Simulation summary

Crystal	Case	Theory	∫(ρ↑ − ρ↓) dV over the atom's Voronoi cell [electrons]
Si	Ni in an interstitial position complexed with substitutional Al, charge 0, spin 1/2, about Cs symmetry, nucleus: Si with 4 Si at 2.34 to 2.36 Å, 4.48 Å from the atom with the most spin, mean of 2 alike	r2SCAN on HSE06 geometries	0.018